{"compound": "CeSb", "space_group": "Fm-3m", "system": "(001) surface, 9.4 Å film", "method": "DFT-HSE06", "magnetic moment [μB/atom]": 0.50}
{"compound": "monoclinic Sc2CrF8(110) surface", "space_group": "C2/m, monoclinic", "system": "10.2-Å-thick slab", "method": "r2SCAN+rVV10", "magnetic moment [μB/atom]": 0.36}
{"compound": "trigonal TiCuAgF8", "space_group": "P3m1, trigonal", "method": "rSCAN", "magnetic moment [μB/atom]": 0.09}
{"compound": "cubic Cr2FeAl", "space_group": "F-43m, cubic", "method": "DFT-r2SCAN", "remark": "doubtful", "magnetic moment [μB/atom]": 0.25}